First-principles data

antipolar Pbca phase of Hf0.5Zr0.5O2 with 6.25% Ti substitution on the cation sublattice, clamped to the polar phase's (001) plane at 0% biaxial strain, in its own lowest orientation, one quasi-random Hf15Zr15Ti2O64 cell
functional: LDA
remark: not checked against measurements
energy relative to the polar Pca21 film: -13.3 meV per formula unit

clean (101)-oriented anatase-type TiO2 surface, surface O atom (bonded to 2 Ti; level with the surface's top heavy atom; one of 6 alike)
functional: r2SCAN ΔSCF on r2SCAN+rVV10 geometries
core-level O 1s binding energy (from the vacuum level, calibrated to one measured line): 535.58 eV
core-level O 1s binding-energy shift (relative to the substrate's own line): 0.00 eV
initial-state part of the O 1s shift (relative to the substrate's own line): -0.12 eV
final-state (screening) part of the O 1s shift (relative to the substrate's own line): 0.12 eV

gas-phase reaction ScCp2H → ScCp2 + H
functional: a collision-limit estimate on CCSD(T)//PBE0-D3(BJ)
remark: not checked against measurements
log10 of an upper bound on the high-pressure rate constant in s⁻¹ (200 °C): -15.9
log10 of an upper bound on the high-pressure rate constant in s⁻¹ (300 °C): -10.2
log10 of an upper bound on the high-pressure rate constant in s⁻¹ (400 °C): -6.3

wurtzite AlN, magnesium atom occupying an aluminum lattice site neighboring a missing nitrogen atom, charge 0, atom: Al with 3 N at 1.87 to 1.89 Å, 1.9 Å from the defect
functional: PBEsol ΔSCF on r2SCAN geometries
remark: such values missed their lab check, which had only other elements
core-level Al 2p binding-energy shift (relative to the perfect crystal): 0.22 eV

the gas-phase dissociation Al(iPr)⁺ → Al + iPr⁺
functional: ωB97M-V//ωB97X-D3(BJ)
remark: not checked against measurements
dissociation energy at 0 K: 2.71 eV

baddeleyite-type (P21/c) Hf0.5Zr0.5O2 with 1.56% of O sites left empty and no charge compensation of the vacancies, clamped to the polar phase's (111) plane at +2% biaxial strain, in its own lowest orientation, one quasi-random Hf16Zr16O63 cell
functional: r2SCAN+rVV10
density: 8.257 g/cm³
effective polar phonon frequency: 343 cm-1

isolated Ru adatom on Ta(110) whose top layer contains Mo at a fraction of 1/4
functional: PBEsol
remark: the same calculation in r2SCAN+rVV10 missed its lab check on metal adatoms; the added element's arrangement is assumed
adsorption energy from the free atom (negative if bound): -7.637 eV

GaAs(110) (initially clean) + 6.7 HF(ads) per nm², 1.35 nm² cell
functional: r2SCAN+rVV10
remark: this method missed its lab check on level shifts
highest occupied level of the slab's upper half (relative to vacuum): -6.71 eV
lowest unoccupied level of the slab's upper half (relative to vacuum): -5.14 eV

amorphous InZnO_x (In/Zn = 5/1), In atom (bonded to 6 O; to 5 O without the defect; 2.59 Å from the defect) at interstitial H (charge -1; as a hydroxyl; nearest metals In at 2.5 Å, In at 2.6 Å, In at 2.6 Å, In at 2.7 Å and In at 3.0 Å)
functional: LAK on r2SCAN geometries
remark: such values missed their lab check, which had only other elements; a learned potential made the glass; it may ionize in a larger cell; metals trap two of the electrons, and in HSE06 such forms are almost never as stable as charge +1; includes a lasting rearrangement of the glass
quadrupole coupling C_Q of ¹¹⁵In: -230 MHz

gas-phase reaction In(iPr-amd) → In + iPr-amd, iPr-amd: N,N'-diisopropylacetamidinato
functional: CCSD(T)//PBE0-D3(BJ)
remark: not checked against measurements; spin-orbit coupling is treated only roughly
bond dissociation enthalpy at 298 K: 321.3 kJ/mol

reactant-side complex (gas-phase ligand exchange, MoCl5 + AlH(CH3)2 → MoHCl4 + Al(CH3)2Cl), doublet
functional: ωB97X-D3(BJ)
Mo-Cl distance (bond that the reaction breaks): 2.37 Å
Mo-Cl Mayer bond order (bond that the reaction breaks): 0.86
Al-H distance (bond that the reaction breaks): 1.61 Å
Al-H Mayer bond order (bond that the reaction breaks): 0.91
Mo-H distance (bond that the reaction forms): 4.05 Å
Mo-H Mayer bond order (bond that the reaction forms): 0.02

amorphous MoO3 with 4.1 OH per nm² (a model of molybdenum's native oxide), trichloro(cyclopentadienyl)hafnium adsorbed, 1.46 nm² cell
functional: transition-state theory on r2SCAN+rVV10
remark: not checked against measurements; one patch of a glass that a learned potential made
Arrhenius activation energy of molecular desorption (250 °C): 1.02 eV
log10 of the prefactor of molecular desorption in s⁻¹ (250 °C): 18.2
log10 of the rate constant of molecular desorption in s⁻¹ (150 °C): 6.0
log10 of the rate constant of molecular desorption in s⁻¹ (250 °C): 8.4
log10 of the rate constant of molecular desorption in s⁻¹ (350 °C): 9.9
log10 of the rate constant of molecular desorption in s⁻¹ (450 °C): 11.0